We ran r²SCAN+U on tetragonal MnSr2SbO6 (space group I4/m) and found that its mean Bader charge (Sr) is 1.63 e, its mean Bader charge (Mn) is 1.87 e, its mean Bader charge (Sb) is 3.05 e and its mean Bader charge (O) is -1.36 e. When Rb4AsH (space group C2/c) is calculated with r²SCAN+rVV10, the mean Bader charge (Rb) is 0.68 e, the mean Bader charge (As) is -1.94 e and the mean Bader charge (H) is -0.80 e. When monoclinic AuNaS2 (space group P21/c) is calculated with r2SCAN, the mean Bader charge (Na) is 0.86 e, the mean Bader charge (Au) is 0.40 e and the mean Bader charge (S) is -0.63 e. When monoclinic RhNi6Fe3 (space group P21/m) is calculated with r2SCAN, the mean Bader charge (Fe) is 0.44 e, the mean Bader charge (Ni) is -0.16 e and the mean Bader charge (Rh) is -0.36 e. We ran r2SCAN on tetragonal Zn2AuY3 (space group P4/mmm) and found that its mean Bader charge (Y) is 1.57 e, its mean Bader charge (Au) is -1.85 e and its mean Bader charge (Zn) is -1.43 e. We ran r2SCAN on Y8C3NS4 (space group R-3m) and found that its mean Bader charge (Y) is 1.86 e, its mean Bader charge (C) is -2.30 e, its mean Bader charge (N) is -2.00 e and its mean Bader charge (S) is -1.50 e. When orthorhombic ScCoCsSe3 (space group Cmcm) is calculated with r²SCAN+rVV10, the mean Bader charge (Cs) is 0.80 e, the mean Bader charge (Co) is 0.69 e, the mean Bader charge (Sc) is 1.80 e and the mean Bader charge (Se) is -1.10 e. When orthorhombic Ru4Ta3Ti (space group Pmmm) is calculated with r2SCAN, the mean Bader charge (Ti) is 1.47 e, the mean Bader charge (Ta) is 1.18 e and the mean Bader charge (Ru) is -1.25 e.